Computed values

Task: estimate the DFT (r2SCAN) result for a Zn atom (neighbours O at 1.88, 1.97 and 2.01 Å; nearest metal Zn at 2.81 Å; 1.7 Å from the defect) at an O vacancy (charge +1; the missing O was bonded to 1 Ga and 3 Zn; nearest metals Zn at 1.6 Å, Zn at 1.7 Å, Zn at 2.4 Å, Ga at 3.1 Å and Ga at 3.3 Å) in amorphous oxide of Ga and Zn in the atomic ratio 1:1 (remark: not checked against measurements; a learned potential made the glass; the isotropic part lacks core polarization; this form is never the stable one in HSE06).
Answer: isotropic HFCC of ⁶⁷Zn 276 MHz, ⁶⁷Zn hyperfine tensor eigenvalue closest to zero 263 MHz, ⁶⁷Zn HFC tensor principal value of intermediate magnitude 266 MHz and largest-magnitude principal value of the ⁶⁷Zn hyperfine tensor 298 MHz

Task: estimate the HSE06 on r²SCAN geometries result for a Zn atom (neighbours O at 1.92, 1.97 and 2.03 Å; nearest metal Ga at 2.87 Å; 3.82 Å from the defect) at an O vacancy holding one H (charge 0; as H on metal; the missing O was bonded to 1 Ga and 3 Zn; nearest metals Ga at 1.6 Å, Zn at 1.8 Å, Zn at 2.2 Å, Zn at 3.7 Å and Zn at 3.8 Å) in amorphous InGaZnO4 of low density (4.75 g/cm³) (remark: not checked against measurements; a learned potential made the glass; the isotropic part lacks core polarization; this form is never the stable one in HSE06).
Answer: isotropic HFCC of ⁶⁷Zn 139 MHz, ⁶⁷Zn hyperfine tensor eigenvalue closest to zero 129 MHz, ⁶⁷Zn HFC tensor principal value of intermediate magnitude 133 MHz and largest-magnitude principal value of the ⁶⁷Zn hyperfine tensor 155 MHz

Q: What does DFT (r2SCAN) give for a Zn atom (neighbours O at 1.90, 1.90, 1.98 and 2.22 Å; nearest metal Ga at 2.84 Å; 4.76 Å from the defect) at an O vacancy (charge +1; the missing O was bonded to 1 Ga and 2 Zn; nearest metals Ga at 1.7 Å, Zn at 2.0 Å, Zn at 2.3 Å, Ga at 3.2 Å and Ga at 3.5 Å) in amorphous oxide of Ga and Zn in the atomic ratio 1:2 (remark: not checked against measurements; a learned potential made the glass; the isotropic part lacks core polarization; this form is never the stable one in HSE06)?
A: The isotropic HFCC of ⁶⁷Zn is 19.6 MHz, the ⁶⁷Zn hyperfine tensor eigenvalue closest to zero is 18.0 MHz, the ⁶⁷Zn HFC tensor principal value of intermediate magnitude is 19.2 MHz and the largest-magnitude principal value of the ⁶⁷Zn hyperfine tensor is 21.5 MHz.

Q: What does HSE06 on r²SCAN geometries give for a Zn atom (neighbours O at 1.85, 1.86 and 2.02 Å; nearest metal In at 3.05 Å; 2.39 Å from the defect) at an O vacancy (charge +1; the missing O was bonded to 1 In, 1 Ga and 2 Zn; nearest metals In at 1.8 Å, Zn at 2.4 Å, Zn at 2.4 Å, Ga at 2.7 Å and Zn at 3.4 Å) in amorphous In-Ga-Zn-O (In:Ga:Zn = 1:1:2) (remark: not checked against measurements; a learned potential made the glass; the isotropic part lacks core polarization; this form is never the stable one in HSE06)?
A: The isotropic HFCC of ⁶⁷Zn is -2.3 MHz, the ⁶⁷Zn hyperfine tensor eigenvalue closest to zero is -3.4 MHz, the ⁶⁷Zn HFC tensor principal value of intermediate magnitude is 5.7 MHz and the largest-magnitude principal value of the ⁶⁷Zn hyperfine tensor is -9.1 MHz.